First-principles data

* tetragonal rutile O₂Sn, substitutional Al impurity at the Sn site, charge 0, spin 1/2, about C2v symmetry, nucleus: Sn with 6 O at 2.06 to 2.11 Å, 4.8 Å from the atom with the most spin: HSE06 hybrid DFT (remark: the isotropic part lacks core polarization) ¹¹⁹Sn isotropic hyperfine parameter 10.3 MHz, ¹¹⁹Sn dipolar hyperfine coupling T (A∥ = a_iso + 2T) 0.41 MHz